[DFT-LDA] hexagonal Mg14GaSn (space group P-6m2, hexagonal): density of electronic states g(E) within roughly 0.4 eV on either side of the Fermi level = 0.420 states/eV per atom
[PET-MAD-S 1.6 (machine-learned potential)] monoclinic MgHg2Zn2Te5 (space group Cm, monoclinic), neutral zinc vacancy defect (Vac_Zn) (site 2 of 2), 30-atom simulation cell, with respect to the elemental phases: formation energy = 2.15 eV